1. Hf2SiGeO8 (#65): GGA-PBE cell volume per atom 11 Å3/atom
2. Janus SnSSe (P3m1): PBE+D3 m_e* 0.36 m0
3. MnCo2Ge (#225), neutral antisite Ge on the Co sublattice (Ge_Co), 32-site supercell: GGA-PBE D(E) averaged from about 0.4 eV below to about 0.4 eV above E_F 0.409 states/eV per atom, degree of spin polarisation around E_F 43.94 %, total spin magnetic moment of the cell 40.91 Bohr magnetons, largest on-site spin moment 3.133 Bohr magnetons
4. CoPtNi (#129): GGA-PBEsol cell volume per atom 12 Å3/atom